Calculated properties

- Hf0.5Zr0.5O2 in the polar orthorhombic Pca2_1 structure doped with Ge at 6.25% of cation sites and containing uncompensated O vacancies at 1.56% of O sites, stress-free, one quasi-random Hf15Zr15Ge2O63 cell, uniform polarization reversal with oxygen crossing the cation planes, through Pbcm: r2SCAN+rVV10 (remark: not checked against measurements) transition-state energy for polarization switching, relative to the initial polar state 146.2 meV per formula unit, energy of the switched state relative to the initial state, with the dopant sites unchanged 6.4 meV per formula unit, half the switched polarization along c 72.6 μC/cm²
- clean Ge(100) (p(2×2), buckled dimers), recoil ejection of Ge from the surface, kick 25° from the outward normal at a random open azimuth to the Ge atom, which has 3 Ge-Ge bonds to the surface and is outermost, 1.28 nm² cell at 0 K, one trajectory after a recoil of 6.147 eV: r2SCAN molecular dynamics instantaneous restoring force experienced by Ge at time 14.36 fs 2.42 eV/Å, instantaneous restoring force experienced by Ge at time 32.57 fs 2.99 eV/Å, instantaneous restoring force experienced by Ge at time 52.31 fs 1.96 eV/Å, instantaneous restoring force experienced by Ge at time 81.89 fs 1.09 eV/Å, instantaneous restoring force experienced by Ge at time 118.94 fs 0.66 eV/Å, instantaneous restoring force experienced by Ge at time 172.85 fs 0.29 eV/Å
- one Re atom on free-standing nanoporous graphene with a pore made by removing one carbon hexagon, its 6 rim atoms replaced by N: r2SCAN+rVV10 (remark: not checked against measurements; the atom falls into the opening, which then holds it; leaving the opening costs more) barrier to cross the sheet from its landing position 0.00 eV
- H-covered 4H-SiC(000-1), reaction SiCl2(g) + H* → SiHCl2* (insertion in a surface bond) at a surface C atom, 0.98 nm² cell: r2SCAN+rVV10 new Si-C bond length in the product 1.84 Å, new Si-H bond length in the product 1.47 Å
- AlN(10-10), with one NH2 on each top Al and one H on each top N, after adsorbing 1.1 HF per nm², 0.93 nm² cell: RPBE//r2SCAN+rVV10 shift of the vacuum level from the unmodified surface, relative to the potential deep in the slab 0.06 eV
- methyl-terminated amorphous SiO2 with residual OH (2.8 Si-CH3 and 1.4 OH per nm²), a model of SiOCH, reaction Ru(tmm)(CO)3 → Ru(tmm)(CO)2* + CO (Ru(tmm)(CO)3 = tricarbonyl(trimethylenemethane)ruthenium) at a full inhibitor layer of (dimethylamino)dimethyl(3,3,3-trifluoropropyl)silane (bound by SiMe2(C2H4CF3)(NMe2) + H* → SiC5H10F3* + C2H7N; 0.7 per nm²), 1.45 nm² cell, gas at 10 Pa: transition-state theory on optB88-vdW//r2SCAN+rVV10 (remark: not checked against measurements; one patch of a glass that a learned potential made; the slab may have a lower form; with estimated vibrations) log10 of the net rate per site in s⁻¹ at 150 °C, ignoring competing reactions -14.8, log10 of the net rate per site in s⁻¹ at 250 °C, ignoring competing reactions -12.0, log10 of the net rate per site in s⁻¹ at 350 °C, ignoring competing reactions -10.1
- the gas-phase reaction BMe2(NiPr2) → BMe2(NHiPr) + propene: ωB97M(2)//PBE0-D3(BJ) (remark: not checked against measurements) one-step activation enthalpy at 298 K 340.7 kJ mol⁻¹
- HF-mediated Si–N bond scission in aqueous solution at a Si(OH)-NH vertex of the Si4(NH)6 cage (silicon nitride cluster model, H on the other vertices), 3 further explicit waters, etchant at 1 mol/L, associative path: PBE0-D3(BJ)/SMD//B3LYP-D4 (remark: this method missed its lab check; the change with temperature is unreliable; ωB97M-V's Si-N barriers are far below those from measured etch rates) log₁₀(k_TST/s⁻¹) per bond (80 °C, [etchant] = 1 M) 9.2
- (001)-oriented polar orthorhombic Hf0.5Zr0.5O2 (space group Pca2_1) between short-circuited (110)-oriented molybdenum electrodes, 8 cation planes thick, ordered alloy, bcc Mo strained to fit the film, abrupt single-domain model, polarization counted from cubic fluorite, with Ti in place of all the outermost cations at its top interface, polarized toward the top interface, at the interface that the polarization points away from: r2SCAN+rVV10 (remark: not checked against measurements) film–electrode spacing, measured from the outermost cations to the first electrode plane 2.80 Å, rumpling of the electrode's first atomic plane 0.27 Å, areal charge density σ of the nearer electrode half from Bader analysis 3.15 e/nm², mean Bader charge q_Bader of the film's outermost O -1.24 e, signed distance from the film's outermost cation plane to its outermost oxygen atom (outward positive) 1.49 Å
- bare silicon (001) surface with a 2×1 reconstruction, band of the bend of SiH bonded to C and two Si (the 3rd highest in wavenumber of 3 such; one mode per cell) at the reacting site after the step Si2H6(g) → Si2H5* + H* (at the two atoms of one dimer (bare Si and bare C)), 2.4 nm² cell: r2SCAN+rVV10 (remark: the product may have lower forms) vibrational frequency in the harmonic approximation 614 cm^-1, ω_harm (D in place of H) 457 cm^-1
- an isolated pair of neutral Cu and Tc atoms, lowest electronic state found, relative to the separate atoms: scalar-relativistic CCSD(T) (remark: not checked against measurements; less sure, as one determinant describes the pair poorly) interaction potential at an internuclear distance of 0.9 Å 194.2 eV, interaction potential at an internuclear distance of 1 Å 119.9 eV, interaction potential at an internuclear distance of 1.1 Å 74.85 eV, interaction potential at an internuclear distance of 1.2 Å 46.99 eV, interaction potential at an internuclear distance of 1.5 Å 12.03 eV
- pristine (0001) facet of α-phase Al2O3, surface O atom (bonded to H and 3 Al; donating an H bond to O; 0.1 Å below the adsorbate-free surface's top heavy atom) beside reacted acetic acid (split into C2H3O2 (on Al) and H (on O)), coverage 0.73 per nm²: r2SCAN ΔSCF on r2SCAN+rVV10 geometries (remark: other products may be lower) O 1s XPS binding energy referred to the vacuum level of the surface before adsorption and calibrated to a single measured peak 537.26 eV, XPS chemical shift of O 1s from the substrate component 1.92 eV, initial-state contribution to the O 1s core-level shift relative to the substrate peak 1.33 eV, ΔBE_final(O 1s) vs. substrate peak 0.59 eV
- SiCl4 adsorbed on Si-terminated NiSi2(111) precovered with 2.6 Me-amd per nm², 1.54 nm² cell, Me-amd: N,N'-dimethylacetamidinate: r2SCAN+rVV10//rev-vdW-DF2 (remark: the same calculation in rev-vdW-DF2 missed its lab check on clean surfaces; the clean surface's cell may differ in width) coverage-induced change in adsorption energy from the clean surface (positive if weaker) 0.01 eV
- gas-phase reaction SiH3Br → SiH2Br + H: a collision-limit estimate on ωB97M-V//PBE0-D3(BJ) with Lindemann falloff (remark: not checked against measurements) lg(k_upper / s⁻¹) at 300 °C, 100 Pa of N2 -20.6
- a-InGaZnO (In:Ga:Zn = 2:1:1) with one O atom replaced by F, at an O site originally bonded to Ga at 1.86 Å, Ga at 1.90 Å, In at 2.05 Å: HSE06 (relaxed in HSE06) (remark: a learned potential made the glass; not checked against measurements; one site in one model) reaction energy E_r for occupying the vacant O site from ½F2 (charge state going from 0 to +1, electron chemical potential at the CBM, negative if downhill) -4.24 eV, reaction energy E_r for occupying the vacant O site from ½F2 (charge state going from +2 to +1, electron chemical potential at the CBM, negative if downhill) -4.25 eV
- the reaction SiH3Cl* → SiH2Cl* + H* on Si-terminated CoSi2(111) precovered with 16.1 Si per nm², 1.12 nm² cell: r2SCAN+rVV10//rev-vdW-DF2 (remark: the same calculation in rev-vdW-DF2 missed its lab check on clean surfaces' barriers; DFT didn't follow the whole path; the clean surface's value is doubtful; it binds differently on the clean surface) E_TS(covered) − E_TS(clean), both relative to the gas phase 0.31 eV